{"formula": "Ag2SiS3", "sg": "No. 14", "case": "uniaxially strained by +1% along [010]", "xc": "HSE", "computed smallest direct gap [eV]": 2.736}
{"formula": "NbS2", "sg": "P63/mmc", "case": "-2% uniaxial strain along [11-20]", "xc": "rVV10", "mean density of states in a window of roughly ±0.4 eV centred on EF [states/eV per atom]": 0.601, "strain energy per atom [meV per atom]": 3.605, "applied uniaxial stress (σ > 0 for tension) [GPa]": -3.119}